According to r2SCAN+rVV10, tetragonal Cl₄Rb₂Te (No. 139) has a net spin moment of 0.00 μ_B/atom.
At the r²SCAN level, hexagonal RhSnY (No. 189) shows a net spin moment of 0.00 μ_B/atom.
At the r²SCAN level, Fe4NiSb4 (I4/m) shows a net spin moment of 1.20 μ_B/atom.
At the r²SCAN level, orthorhombic AlPt₂ (No. 62) shows a net spin moment of 0.00 μ_B/atom.
According to r²SCAN, Mn5FeCr6N12 (Cmmm) has a net spin moment of 0.00 μ_B/atom.
At the r²SCAN level, orthorhombic F₄HgS₄SnSr₃ (No. 20) shows a net spin moment of 0.00 μ_B/atom.
According to r2SCAN+rVV10, BiRhSe (P213) has a net spin moment of 0.00 μ_B/atom.
According to r2SCANh, triclinic O₄₀Sn₄Ti₁₅W (No. 1) has a net spin moment of 0.00 μ_B/atom.
According to r²SCAN, tetragonal Al₄CoFe₃ (No. 123) has a net spin moment of 0.00 μ_B/atom.
At the r²SCAN level, tetragonal La₂OSc₂ (No. 123) shows a net spin moment of 0.00 μ_B/atom.
According to r²SCAN, Fe4SnSb (P-62m) has a net spin moment of 1.73 μ_B/atom.
According to r²SCAN, ThCd2SiP4 (I-42m) has a net spin moment of 0.00 μ_B/atom.